{"compound": "TaWCr₂C₄", "space_group": "C2/m, monoclinic", "method": "PBEsol", "volume [Å³/atom]": 9.6}
{"compound": "Ca₄ZnO₅", "space_group": "I4, tetragonal", "method": "N12-SX", "calculated band gap [eV]": 4.89}
{"compound": "NbMo₂CrN₄", "space_group": "P3m1, trigonal", "system": "P3m1 order with 9% unlike pairs", "method": "r2SCAN", "electronic DOS in a window of about ±0.4 eV centered on the Fermi energy [states/eV per atom]": 0.549}
{"compound": "cubic barium titanate", "system": "at 4 GPa", "method": "PBEsol", "remark": "doubtful", "directional harmonic mean hole mass ⟨1/mh*⟩⁻¹ [m0]": 1.085}
{"compound": "BeMg₇S₆Se₂", "space_group": "P3m1, trigonal", "method": "r2SCAN", "electron effective mass [m0]": 0.28}
{"compound": "CsHg", "space_group": "Pm-3m", "method": "HSE06", "electronic DOS in a window of about ±0.2 eV centered on the Fermi energy [states/eV per atom]": 1.193, "mean Fermi velocity ⟨vF⟩ [10⁵ m/s]": 4.698, "Voigt–Reuss–Hill shear modulus [GPa]": 2.74, "polycrystalline Young's modulus (Hill) [GPa]": 6.92, "Poisson's ratio νH in the Hill approximation": 0.262, "isotropic aggregate VP [km s⁻¹]": 1.262}
{"compound": "B2 TiAu", "space_group": "Pm-3m", "system": "at 5 GPa", "method": "r2SCAN+SOC", "total magnetic moment per atom [μB per atom]": 0.54}
{"compound": "HfZrTiSe6", "space_group": "Cm", "method": "r2SCAN+rVV10", "formation enthalpy [eV atom⁻¹]": -1.47}
{"compound": "AlBN2", "space_group": "Pmm2", "system": "at 2 GPa", "method": "revTPSS", "directional harmonic mean hole mass ⟨1/mh*⟩⁻¹ [m0]": 1.282}
{"compound": "BaAg2AlTe4", "space_group": "I-42m", "method": "r2SCAN+SOC", "electronic DOS in a window of about ±0.2 eV centered on the Fermi energy [states/eV per atom]": 0.379}
{"compound": "Pb₃MoO₆", "space_group": "C2/m, monoclinic", "system": "-3% biaxial strain in the (001) plane, other dimensions held", "method": "PBEsol", "calculated direct band gap [eV]": 0.736}
{"compound": "stannite-type silver zinc tin sulfide", "method": "PET-OMAD-S (machine-learned potential)", "volume [Å³/atom]": 22.3}